compound, system, method, remark, result
bare TiN(100) slab, "reaction RuCpEt(CO)2 → Ru(C5H5)(CO)2* + Et* (RuCpEt(CO)2 = dicarbonyl(cyclopentadienyl)(ethyl)ruthenium) at a full inhibitor layer of bis(dimethylamino)dimethylsilane (bound by SiMe2(NMe2)2 → SiC4H12N* + C2H6N*; 1.1 per nm²), 10 Pa gas pressure, 1.78 nm² cell", transition-state theory on rev-vdW-DF2//r2SCAN+rVV10, "not checked against measurements; its electronic state is in doubt; other bonds change too; the inhibitors move aside, over an unknown barrier; with estimated vibrations", "Arrhenius activation energy of the surface reaction starting from the adsorbed state at 250 °C 1.63 eV; log10 k_fwd (k_fwd in s⁻¹, adsorbed reactant) at 250 °C -0.9; log10 of the back-reaction rate constant in s⁻¹ at 250 °C 4.6; lg(r_f / s⁻¹) per site, reverse reaction excluded, T = 250 °C -9.1"
a-HfO2 (6.7 OH/nm²), "reaction O-H* + LaCp3 → O-La(C5H5)2* + CpH (LaCp3 = tris(cyclopentadienyl)lanthanum) at a full inhibitor layer of butanethiol (bound by BuSH + OH* → C4H9S* + H2O; 3.3 per nm²), less one molecule per cell,, 10 Pa gas pressure, 1.19 nm² cell", transition-state theory on r2SCAN+rVV10, not checked against measurements; one patch of a glass that a learned potential made; with estimated vibrations, "Arrhenius activation energy of the surface reaction starting from the adsorbed state at 250 °C 0.78 eV; log10 of the first-order pre-exponential factor for reaction of the adsorbed species in s⁻¹ at 250 °C 13.1; log10 k_fwd (k_fwd in s⁻¹, adsorbed reactant) at 250 °C 5.6; log10 of the back-reaction rate constant in s⁻¹ at 250 °C 9.5; Arrhenius activation energy for product desorption into the gas phase at 250 °C 0.72 eV; log10 of the product desorption prefactor in s⁻¹ (250 °C) 16.3"
pristine Cu(111), "reaction Ru(C6H6)(chd) → C12H13Ru* + H* (by C-H scission; Ru(C6H6)(chd) = (benzene)(1,3-cyclohexadiene)ruthenium) at a full inhibitor layer of aniline (bound by aniline → C6H6N* + ½ H2; 5.4 per nm²), 10 Pa gas pressure, 1.48 nm² cell", transition-state theory on optB88-vdW//r2SCAN+rVV10, "not checked against measurements; a surface atom is drawn up, over an unknown barrier; from a constrained structure, not a true saddle; with estimated vibrations", "Arrhenius activation energy of the surface reaction starting from the adsorbed state at 250 °C 2.95 eV; log10 k_fwd (k_fwd in s⁻¹, adsorbed reactant) at 250 °C -14.9; log10 of the reactive sticking coefficient at 250 °C -28.0"
bare cubic-phase TaN(100) with a distortion, "reaction HfCl4 → HfCl3* + Cl* at a full inhibitor layer of 3-hexyne (bound by hexyne → C6H9* + ½ H2; 3.2 per nm²), 10 Pa gas pressure, 1.54 nm² cell", transition-state theory on r2SCAN+rVV10, "not checked against measurements; from a constrained structure, not a true saddle; the ideal slab's distortion is peculiar to this cell; the inhibitors move aside, over an unknown barrier; with estimated vibrations", "Arrhenius activation energy of the surface reaction starting from the adsorbed state at 250 °C 1.39 eV; log10 of the first-order pre-exponential factor for reaction of the adsorbed species in s⁻¹ at 250 °C 11.6; log10 k_fwd (k_fwd in s⁻¹, adsorbed reactant) at 250 °C -1.8; log10 of the back-reaction rate constant in s⁻¹ at 250 °C 7.5; lg(r_f / s⁻¹) per site, reverse reaction excluded, T = 250 °C -10.4"
bare C54-TiSi2(001) slab, "reaction Hf(MeCp)2Me2 → Hf(MeCp)2Me* + Me* (Hf(MeCp)2Me2 = dimethylbis(methylcyclopentadienyl)hafnium), 10 Pa gas pressure, 1.57 nm² cell", transition-state theory on rev-vdW-DF2//r2SCAN+rVV10, this method missed its lab check on sticking probabilities; includes a rearrangement of the surface; its electronic state is in doubt; the saddle may be that of another motion; the slab has a lower form, "Arrhenius activation energy of the surface reaction starting from the adsorbed state at 250 °C 0.33 eV; log10 k_fwd (k_fwd in s⁻¹, adsorbed reactant) at 250 °C 7.9; lg(r_f / s⁻¹) per site, reverse reaction excluded, T = 250 °C 4.1"
"bare CoSi2(111), ending in a Si-Co-Si trilayer", "reaction MoO2Cl2 → MoO2Cl* + Cl* at a full inhibitor layer of aniline (bound by aniline → C6H6N* + H*; 3.6 per nm²), 1.10 nm² cell, gas at 10 Pa", transition-state theory on optB88-vdW//r2SCAN+rVV10, "not checked against measurements; from a constrained structure, not a true saddle; the inhibitors move aside, over an unknown barrier; the top may be a constrained point on the way into the layer; with estimated vibrations", "Arrhenius activation energy of the surface reaction starting from the adsorbed state at 400 °C 0.85 eV; log10 k_fwd (k_fwd in s⁻¹, adsorbed reactant) at 400 °C 5.8; log10 of the back-reaction rate constant in s⁻¹ at 400 °C 1.8; log10 of the reactive sticking coefficient at 400 °C -8.0"
"amorphous MoO3 surface bearing 4.1 OH groups per square nanometer, a model of the native oxide on Mo metal", "reaction O-H* + Ru(tmm)(CO)3 → O-Ru(CO)3(tmm·H)* (Ru(tmm)(CO)3 = tricarbonyl(trimethylenemethane)ruthenium) at a full inhibitor layer of bis(dimethylamino)dimethylsilane (bound by SiMe2(NMe2)2 + H* → SiC4H12N* + C2H7N; 2.0 per nm²), less one molecule per cell,, 10 Pa gas pressure, 1.46 nm² cell", transition-state theory on rev-vdW-DF2//r2SCAN+rVV10, not checked against measurements; an unconfirmed saddle; one patch of a glass that a learned potential made; with estimated vibrations, "Arrhenius activation energy of the surface reaction starting from the adsorbed state at 250 °C 1.29 eV; log10 k_fwd (k_fwd in s⁻¹, adsorbed reactant) at 250 °C -0.2; log10 of the back-reaction rate constant in s⁻¹ at 250 °C -3.6; log10 of the reactive sticking coefficient at 250 °C -11.4"
bare W(110), "reaction C11H19O2* + H2 → Hthd + H* at a full inhibitor layer of 2,2,6,6-tetramethyl-3,5-heptanedione (enol) (bound by Hthd → C11H19O2* + ½ H2; 1.3 per nm²), 1.48 nm² cell, gas at 10 Pa", transition-state theory on optB88-vdW//r2SCAN+rVV10, r2SCAN+rVV10 missed its lab check on layers' densities and losses, "Arrhenius activation energy of the surface reaction starting from the adsorbed state at 250 °C 0.69 eV; log10 k_fwd (k_fwd in s⁻¹, adsorbed reactant) at 250 °C 3.1; log10 of the back-reaction rate constant in s⁻¹ at 250 °C 10.4; Arrhenius activation energy for product desorption into the gas phase at 250 °C 2.53 eV; log10 of the rate coefficient for desorption of the gaseous product in s⁻¹ at 250 °C -4.0; log10 of the reactive sticking coefficient at 250 °C -23.3"
(2×1)-reconstructed Si(100) with each dimer capped by one OH and one H (OH groups all on the same side of the row), "reaction O-H* + Hf(MeCp)2Me(OMe) → O-Hf(MeCp)2Me* + MeOH (Hf(MeCp)2Me(OMe) = methoxo(methyl)bis(methylcyclopentadienyl)hafnium), 10 Pa gas pressure, 1.18 nm² cell", transition-state theory on HSE06-D3(BJ)//r2SCAN+rVV10, r2SCAN+rVV10 missed its lab check on sticking probabilities, "Arrhenius activation energy of the surface reaction starting from the adsorbed state at 250 °C 0.38 eV; log10 k_fwd (k_fwd in s⁻¹, adsorbed reactant) at 250 °C 7.9; log10 of the back-reaction rate constant in s⁻¹ at 250 °C 5.9; log10 of the reactive sticking coefficient at 250 °C -2.6"
pristine Ru(0001), "reaction AlEt3 → AlEt2* + Et* (AlEt3 = triethylaluminium) at a full inhibitor layer of butanethiol (bound by BuSH → C4H9S* + ½ H2; 5.7 per nm²), less one molecule per cell,, 10 Pa gas pressure, 1.57 nm² cell", transition-state theory on optB88-vdW//r2SCAN+rVV10, "not checked against measurements; from a constrained structure, not a true saddle; the top may be a constrained point on the way into the layer; with estimated vibrations", "Arrhenius activation energy of the surface reaction starting from the adsorbed state at 250 °C 0.73 eV; log10 k_fwd (k_fwd in s⁻¹, adsorbed reactant) at 250 °C 4.1; log10 of the back-reaction rate constant in s⁻¹ at 250 °C 7.8; lg(r_f / s⁻¹) per site, reverse reaction excluded, T = 250 °C -3.7"
a-Al2O3 (7.2 OH/nm²), "reaction O-H* + AsH3 → O-AsH2* + H2 (with that O pulled off the surface in the product's settled form, so that the unit has no bond to the surface), 10 Pa gas pressure, 1.11 nm² cell", transition-state theory on rev-vdW-DF2//r2SCAN+rVV10, this method missed its lab check on sticking probabilities; a lower path may exist; one patch of a glass that a learned potential made; the slab has a lower form, "Arrhenius activation energy of the surface reaction starting from the adsorbed state at 250 °C 1.66 eV; log10 k_fwd (k_fwd in s⁻¹, adsorbed reactant) at 250 °C -4.9; log10 of the reactive sticking coefficient at 250 °C -17.7"
"SiOCH model surface of methylated a-SiO2 (2.8 Si-CH3/nm², 1.4 OH/nm²)", "reaction C3H9Si* + HNMe2 → C5H15NSi + H* (HNMe2 = dimethylamine) at a full inhibitor layer of (dimethylamino)trimethylsilane (bound by SiMe3(NMe2) + H* → SiC3H9* + C2H7N; 0.7 per nm²), 10 Pa gas pressure, 1.45 nm² cell", transition-state theory on optB88-vdW//r2SCAN+rVV10, r2SCAN+rVV10 missed its lab check on layers' densities and losses; a higher saddle may lie on the way; one patch of a glass that a learned potential made; the slab may have a lower form, "Arrhenius activation energy of the surface reaction starting from the adsorbed state at 250 °C 1.08 eV; log10 k_fwd (k_fwd in s⁻¹, adsorbed reactant) at 250 °C -0.1; log10 of the back-reaction rate constant in s⁻¹ at 250 °C 7.4; log10 of the reactive sticking coefficient at 250 °C -12.1"
w-CoO(0001) with a bridging OH density of 5.7 × 10¹⁴ cm⁻² (Co native oxide model), "reaction O-H* + Hf(NMe2)4 → O-Hf(NMe2)3* + HNMe2 (Hf(NMe2)4 = tetrakis(dimethylamido)hafnium) at a full inhibitor layer of bis(dimethylamino)dimethylsilane (bound by SiMe2(NMe2)2 + H* → SiC4H12N* + C2H7N; 2.8 per nm²), less one molecule per cell,, 10 Pa gas pressure, 1.40 nm² cell", transition-state theory on r2SCAN+rVV10, "not checked against measurements; from a constrained structure, not a true saddle; with estimated vibrations", "Arrhenius activation energy of the surface reaction starting from the adsorbed state at 250 °C 0.40 eV; log10 k_fwd (k_fwd in s⁻¹, adsorbed reactant) at 250 °C 6.1; log10 of the back-reaction rate constant in s⁻¹ at 250 °C 11.8; log10 of the reactive sticking coefficient at 250 °C -6.2"
pristine Co(0001), "reaction CoCp2 → C10H9Co* + H* (by C-H scission; CoCp2 = bis(cyclopentadienyl)cobalt) at a full inhibitor layer of acetic acid (bound by AcOH → C2H3O2* + ½ H2; 6.8 per nm²), 10 Pa gas pressure, 1.47 nm² cell", transition-state theory on rev-vdW-DF2//r2SCAN+rVV10, "not checked against measurements; an unconfirmed saddle; its electronic state is in doubt; the inhibitors move aside, over an unknown barrier; with estimated vibrations", "Arrhenius activation energy of the surface reaction starting from the adsorbed state at 250 °C 2.50 eV; log10 k_fwd (k_fwd in s⁻¹, adsorbed reactant) at 250 °C -12.9; log10 of the back-reaction rate constant in s⁻¹ at 250 °C 6.8; log10 of the reactive sticking coefficient at 250 °C -27.7"
hydroxylated m-ZrO2(-111) surface (4.5 bridging OH/nm²), "reaction Ru(acac)2(CO)2 → Ru(acac)(CO)2* + acac* (Ru(acac)2(CO)2 = bis(acetylacetonato)dicarbonylruthenium), 10 Pa gas pressure, 1.33 nm² cell", transition-state theory on ωB97M-V//r2SCAN+rVV10, r2SCAN+rVV10 missed its lab check on sticking probabilities; a higher saddle may lie on the way; crowded by its periodic images; includes a rearrangement of the surface; the adsorbed molecule has a nearly broken bond, "Arrhenius activation energy of the surface reaction starting from the adsorbed state at 250 °C 1.35 eV; log10 k_fwd (k_fwd in s⁻¹, adsorbed reactant) at 250 °C 1.0; lg(r_f / s⁻¹) per site, reverse reaction excluded, T = 250 °C 1.0"
"AlN(0001), with NH2 on three in four of the top Al atoms and NH3 on the rest, carrying the product of N-H* + MoCp2H2 → N-MoH2(C5H5)* + CpH", "reaction MoH2(C5H5)* + H2 → MoH3* + CpH, 10 Pa gas pressure, 1.00 nm² cell", transition-state theory on rev-vdW-DF2//r2SCAN+rVV10, not checked against measurements; a higher saddle may lie on the way; a spin crossing wasn't calculated; the polar slab has an unscreened field; the precursor's own reaction is doubtful, "Arrhenius activation energy of the surface reaction starting from the adsorbed state at 250 °C 1.22 eV; log10 k_fwd (k_fwd in s⁻¹, adsorbed reactant) at 250 °C -1.9; log10 of the back-reaction rate constant in s⁻¹ at 250 °C 2.0; lg(r_f / s⁻¹) per site, reverse reaction excluded, T = 250 °C -9.7"
bare Pt(111), "reaction C5H4N* + H2 → pyridine + H* at a full inhibitor layer of pyridine (bound by pyridine → C5H4N* + ½ H2; 4.2 per nm²), 1.67 nm² cell, gas at 10 Pa", transition-state theory on r2SCAN+rVV10, this method missed its lab check on layers' densities and losses, "Arrhenius activation energy of the surface reaction starting from the adsorbed state at 250 °C 0.36 eV; log10 of the first-order pre-exponential factor for reaction of the adsorbed species in s⁻¹ at 250 °C 10.9; log10 k_fwd (k_fwd in s⁻¹, adsorbed reactant) at 250 °C 7.4; log10 of the back-reaction rate constant in s⁻¹ at 250 °C 6.9; Arrhenius activation energy for product desorption into the gas phase at 250 °C 1.04 eV; log10 of the product desorption prefactor in s⁻¹ (250 °C) 17.2"
"hydroxylated hexagonal La2O3(0001), with 10.0 OH per nm²", "reaction Ru(dmbd)(CO)3 → RuC9H10O3* (in which the surface's O-H bond parts; Ru(dmbd)(CO)3 = tricarbonyl(2,3-dimethylbutadiene)ruthenium), 1.20 nm² cell, gas at 10 Pa", transition-state theory on rev-vdW-DF2//r2SCAN+rVV10, "this method missed its lab check on sticking probabilities; the slab has a lower form; the surface has many forms, and lower ones may exist", "Arrhenius activation energy of the surface reaction starting from the adsorbed state at 250 °C 0.53 eV; log10 k_fwd (k_fwd in s⁻¹, adsorbed reactant) at 250 °C 6.4; log10 of the back-reaction rate constant in s⁻¹ at 250 °C 5.0; lg(r_f / s⁻¹) per site, reverse reaction excluded, T = 250 °C -2.2"
pristine Rh(111), "reaction Ru(EtCp)2 → C14H17Ru* + H* (by C-H scission; Ru(EtCp)2 = bis(ethylcyclopentadienyl)ruthenium) at a full inhibitor layer of aniline (bound by aniline → C6H6N* + ½ H2; 3.0 per nm²), less one molecule per cell,, 10 Pa gas pressure, 0.99 nm² cell", transition-state theory on rev-vdW-DF2//r2SCAN+rVV10, not checked against measurements; its electronic state is in doubt; r2SCAN+rVV10's magnetism here may be an artefact; with estimated vibrations, "Arrhenius activation energy of the surface reaction starting from the adsorbed state at 250 °C 0.30 eV; log10 k_fwd (k_fwd in s⁻¹, adsorbed reactant) at 250 °C 10.1; log10 of the back-reaction rate constant in s⁻¹ at 250 °C 7.8; log10 of the reactive sticking coefficient at 250 °C -0.4"
"Cl/NH-terminated β-Si3N4(0001) (6.0 Cl nm⁻², 6.0 NH nm⁻²)", "reaction Ru(dmbd)(CO)3 → Ru(dmbd)(CO)2* + CO (Ru(dmbd)(CO)3 = tricarbonyl(2,3-dimethylbutadiene)ruthenium), 10 Pa gas pressure, 1.50 nm² cell", transition-state theory on rev-vdW-DF2//r2SCAN+rVV10, this method missed its lab check on sticking probabilities, "Arrhenius activation energy of the surface reaction starting from the adsorbed state at 250 °C 1.64 eV; log10 k_fwd (k_fwd in s⁻¹, adsorbed reactant) at 250 °C -2.2; log10 of the back-reaction rate constant in s⁻¹ at 250 °C 11.2; log10 of the reactive sticking coefficient at 250 °C -17.1"